Computed values

TASK predicts that V_O–S complex near the a-ZrO₂/a-Al₂O₃ interface (in the amorphous Al₂O₃, 0.1 Å away from interface 1) (remark: one site in one model; a metastable level in HSE06; the same calculation in HSE06 missed its lab check) has a transition level above valence band of amorphous ZrO2 (+2/+1) of 2.25 eV and a transition level above valence band of amorphous ZrO2 (+1/0) of 0.88 eV.